Calculated properties

- Ag₂Al₃ [No. 71]: r2SCAN meta-GGA calculated band gap 0.0 eV
- KPdSn [C2/m]: r2SCAN meta-GGA calculated band gap 0.0 eV
- CrFeRuGe [No. 216]: HSE06 hybrid DFT calculated band gap 0.0 eV
- K₂NaPuF₆ [No. 14]: HSE06 hybrid DFT calculated band gap 3.9 eV
- C₆H₅BF₂O₂ [No. 14]: HSE06 hybrid DFT calculated band gap 4.6 eV
- Ca2ZnP [Amm2]: r2SCAN meta-GGA calculated band gap 0.0 eV
- LaFeSn₂ [No. 2]: r2SCAN meta-GGA calculated band gap 0.0 eV
- Ba₅Sb₂O₁₀ [No. 36]: HSE06 hybrid DFT calculated band gap 4.4 eV